Calculated properties

1. rhombohedral LaAlO3 (R-3c), Sr on La's site next to interstitial H, charge 0, atom: Sr with 1 H at 2.27 Å, 12 O at 2.53 to 2.97 Å and 1 Al at 3.13 Å, part of the defect: r2SCAN ΔSCF (remark: such values missed their lab check, which had only other elements) Sr 3d XPS chemical shift vs. Sr on the La site (q = -1) 0.12 eV, initial-state Sr 3d binding-energy shift with respect to the Sr_La defect with charge -1 0.15 eV, final-state relaxation contribution to the Sr 3d BE shift (reference: Sr on the La sublattice at charge -1) -0.03 eV
2. amorphous Ga2O3, O atom (bonded to 3 Ga; 3.21 Å from the defect) at interstitial H (charge +1; as a hydroxyl; nearest metals Ga at 2.5 Å, Ga at 2.5 Å, Ga at 2.7 Å, Ga at 2.9 Å and Ga at 3.1 Å): HSE06 on r2SCAN geometries (remark: such values missed their lab check; a learned potential made the glass) ¹⁷O quadrupolar coupling constant C_Q 6.53 MHz
3. low-density amorphous structure of InGaZnO4 at 5.24 grams per cubic centimetre, O atom (neighbours Zn at 1.83 Å (which has 3 O), Zn at 1.86 Å (4 O), Zn at 1.91 Å (4 O); 2.89 Å from the defect) at an O vacancy (charge +2; the missing O was bonded to 1 In, 1 Ga and 1 Zn; nearest metals Zn at 2.2 Å, Ga at 3.0 Å, Zn at 3.4 Å, In at 3.4 Å and Zn at 3.4 Å), 1 eV broadening, energies calibrated against the measured ZnO peak: r2SCAN with half a core hole (remark: not checked against measurements; a learned potential made the glass; the structure isn't a minimum in HSE06; includes a lasting rearrangement of the glass) O K-edge XAS peak cross-section (1st of 2 peaks) 0.94 Mb, O K-edge XAS peak cross-section (peak 2 of 2) 0.63 Mb
4. α-quartz SiO2(10-10) with 7.6 vicinal silanols per nm², etch step (*O)2Si(OH)2 + H2O(g) → (*O)Si(OH)3 + *OH (H2O breaking the Si-O back bond, with a neighbouring group of the surface as the proton's relay; once the site has reacted with 1 H2O), 1.31 nm² cell: transition-state theory on HSE06-D3(BJ)//r2SCAN+rVV10 with a CCSD(T) cluster correction (remark: r2SCAN+rVV10 missed its lab check on barriers; a higher saddle may lie on the way) log₁₀ of the barrier-crossing rate (s⁻¹ per free site) from the gas phase at 25 °C and 1 Torr -19.8, log₁₀ of the barrier-crossing rate (s⁻¹ per free site) from the gas phase at 250 °C and 1 Torr -10.9, log₁₀ of the barrier-crossing rate (s⁻¹ per free site) from the gas phase at 600 °C and 1 Torr -6.2, log base 10 of the per-second reaction rate constant of the adsorbed species at 25 °C -18.0, log base 10 of the per-second reaction rate constant of the adsorbed species at 250 °C -5.4, log base 10 of the per-second reaction rate constant of the adsorbed species at 600 °C 1.3